DFT results

- Pd<sub>3</sub>Se<sub>4</sub>(110) surface (#12), 10.9 Å thick: PBEsol surface energy 0.56 J/m²